Within rev-vdW-DF2, MoO$_2$I surface species on a Mo$_5$Si$_3$(110) slab with silicon termination is found to have a length of the longest Mo-O bond within the adsorbed species of 2.10 Å.
Within rev-vdW-DF2, the MoO$_2$(HCl)(NH$_2$) adsorbate on the mixed molybdenum/nitrogen termination of beta-Mo$_2$N(001) (remark: a bond is so stretched that an adsorbate may be little more than its pieces; some starts fell apart, so it may be short-lived) is found to have a length of the longest Mo-O bond within the adsorbed species of 1.86 Å.
MoO(OH)Br$_2$* on the Si-terminated hexagonal MoSi$_2$(10$\bar{1}$1) surface was studied in rev-vdW-DF2, where its length of the longest Mo-O bond within the adsorbed species equals 2.21 Å and its oxygen–hydrogen bond length in the adsorbate equals 0.98 Å.